Calculated properties

According to r2SCAN+D3(BJ)-ATM, MgB₂SiN₄ [I-42m] has a volume of 8.0 Å³/atom. At the PBEsol+D3(BJ) level, ordered Cd₀.₅Hg₀.₅Se [P-4m2] (remark: doubtful: it includes the strain energy of another functional's geometry) shows a mixing energy relative to CdSe and HgSe in the F-43m structure of 4.155 meV/atom. According to HISS, ordered Sn₀.₄Si₀.₆ [Imm2] (P = 3 GPa) (remark: doubtful) has a calculated VBM–CBM gap of 0.31 eV. At the SG4 level, CuGa₃P₂S₂ [P-4m2] shows a Θ_D (elastic) of 387.9 K. At the TASK level, ScGe₂InSe₅ [P3m1] shows a density of electronic states g(E) within roughly 0.2 eV on either side of the Fermi level of 0.223 states/eV per atom. At the r²SCAN level, BaCoIrO₆ [P312] shows a heat of formation of -1.47 eV/atom. At the GGA-PBEsol level, SrBaTi2N4 [P4mm] (remark: doubtful) shows a low-frequency dielectric constant of 38.1. At the MACE-MPA-0 (machine-learned potential) level, BaSrMgAs2 [Cm] shows a volume of 31.1 Å³/atom.